Computed values

crystal  symmetry  system  method  result  measured
ordered Sc₀.₇₅In₀.₂₅N  C2/m  -  HSEsol  calculated widest gap near the Fermi level 1.819 eV; calculated gap between filled and empty levels 1.819 eV  -
rutile TiO2  P42/mnm  F substituting for O, under -1.2% of biaxial strain in the (001) plane, 1 in 16  DFT-PBEsol  calculated widest gap near the Fermi level 2.120 eV; calculated gap between filled and empty levels 0.000 eV  undoped TiO2 (rutile, P42/mnm): band gap = 3.0 eV (direct)
MgScGaSnN₄  Pm  C replacing N (next to 1 Ga, 2 Mg and 1 Sn), ε_biaxial = +3.6%, strain plane (100) in the ordered-cell basis, doping level 1/16  DFT-HSE06  calculated widest gap near the Fermi level 1.659 eV; calculated gap between filled and empty levels 1.659 eV; net spin moment of the cell 1 μB; largest spin moment on one atom 0.444 μB  -
In2Ga4P5As  Pm  Ge substituting for P (site 4 of 5), 10% Ge  DFT-PBE  calculated widest gap near the Fermi level 0.671 eV; calculated gap between filled and empty levels 0.000 eV  -
In₂AlPAs₂  P3m1  -  PBEsol+D3(BJ)  calculated widest gap near the Fermi level 0.264 eV; calculated gap between filled and empty levels 0.264 eV  -
Al₂GeSiO₇  Cm  Sb replacing Si, 1 of 4 replaced  HSE06@PBE  calculated widest gap near the Fermi level 2.338 eV; calculated gap between filled and empty levels 1.725 eV; net spin moment of the cell 1 μB; largest spin moment on one atom 0.190 μB  -
Ge₃N₄  I-43d  C replacing N, 1 of 16 replaced  DFT-PBEsol  calculated widest gap near the Fermi level 0.698 eV; calculated gap between filled and empty levels 0.698 eV  -
ordered Sn₀.₂₅Si₀.₇₅C  P-43m  P replacing Sn, 1 of 4 replaced  PBE0  calculated widest gap near the Fermi level 2.254 eV; calculated gap between filled and empty levels 0.000 eV  -